Simulation summary

r²SCAN+rVV10 run on 2H-niobium(IV) selenide finished: sum of the elastic compliance constants s11 and s12 at 0 K = 5.16 1/TPa, 0 K compliance matrix element S13 = -1.38 1/TPa, 0 K compliance matrix element S33 = 26.0 1/TPa
r2SCAN meta-GGA run on La5Sn3 in P63/mcm finished: sum of the elastic compliance constants s11 and s12 at 0 K = 9.93 1/TPa, 0 K compliance matrix element S13 = -4.60 1/TPa, 0 K compliance matrix element S33 = 19.9 1/TPa
r2SCAN meta-GGA run on TaAs (tantalum monoarsenide) in I4_1md, #109 finished: sum of the elastic compliance constants s11 and s12 at 0 K = 2.88 1/TPa, 0 K compliance matrix element S13 = -1.38 1/TPa, 0 K compliance matrix element S33 = 5.18 1/TPa
r²SCAN+U run on Ti4O5 in I4/m finished: sum of the elastic compliance constants s11 and s12 at 0 K = 2.54 1/TPa, 0 K compliance matrix element S13 = -0.48 1/TPa, 0 K compliance matrix element S33 = 2.59 1/TPa
r²SCAN+rVV10 run on ordered Mg0.5Zn0.5SnAs2 in I-4, #82 finished: sum of the elastic compliance constants s11 and s12 at 0 K = 12.7 1/TPa, 0 K compliance matrix element S13 = -6.88 1/TPa, 0 K compliance matrix element S33 = 19.1 1/TPa
r2SCAN meta-GGA run on Y6MoO12 in R-3 finished: sum of the elastic compliance constants s11 and s12 at 0 K = 3.46 1/TPa, 0 K compliance matrix element S13 = -1.25 1/TPa, 0 K compliance matrix element S33 = 4.70 1/TPa
r2SCAN meta-GGA run on FeB-type MnB in Pnma finished: 0 K compliance matrix element S11 = 3.21 1/TPa, 0 K compliance matrix element S22 = 2.21 1/TPa, 0 K compliance matrix element S33 = 2.17 1/TPa, 0 K compliance matrix element S12 = -0.85 1/TPa, 0 K compliance matrix element S13 = -0.61 1/TPa, 0 K compliance matrix element S23 = -0.34 1/TPa
r²SCAN+U run on Sr6Ni5O15 in R32, #155 finished: sum of the elastic compliance constants s11 and s12 at 0 K = 4.44 1/TPa, 0 K compliance matrix element S13 = -0.97 1/TPa, 0 K compliance matrix element S33 = 3.95 1/TPa
r2SCAN meta-GGA run on hexagonal ZrO in P-62m finished: sum of the elastic compliance constants s11 and s12 at 0 K = 2.82 1/TPa, 0 K compliance matrix element S13 = -1.06 1/TPa, 0 K compliance matrix element S33 = 3.49 1/TPa
r2SCAN meta-GGA run on delafossite CuGaO2 in R-3m finished: sum of the elastic compliance constants s11 and s12 at 0 K = 3.30 1/TPa, 0 K compliance matrix element S13 = -0.67 1/TPa, 0 K compliance matrix element S33 = 2.27 1/TPa
r²SCAN+rVV10 run on W3MoSe8 in P-6m2 finished: sum of the elastic compliance constants s11 and s12 at 0 K = 4.24 1/TPa, 0 K compliance matrix element S13 = -0.97 1/TPa, 0 K compliance matrix element S33 = 21.7 1/TPa
r2SCAN meta-GGA run on Ir6Sn5B2 in P-62m, #189 finished: sum of the elastic compliance constants s11 and s12 at 0 K = 2.63 1/TPa, 0 K compliance matrix element S13 = -0.65 1/TPa, 0 K compliance matrix element S33 = 2.68 1/TPa